We ran DFT (LDA) on the (0001) Ni3Sn-type UPt3 surface (7.4 Å thick film) and found that its work function is 4.67 eV.
When Mo2SiGe3 (Cm) is calculated with MACE-MPA-0 (machine-learned potential) (remark: without LO-TO splitting), the highest zone-center phonon is 310 cm-1.
When Cs substituting for Rb (site 1 of 3) in Rb3KAu2Sb2 (Pm) (1 in 12) is calculated with DFT (r2SCAN), the substitution energy is -0.04 eV.
When P substituting for S (site 6 of 10) in ZrTi2Sn2S10 (P3m1) (1 in 30) is calculated with r²SCAN+D3(BJ), the substitution energy is 2.54 eV.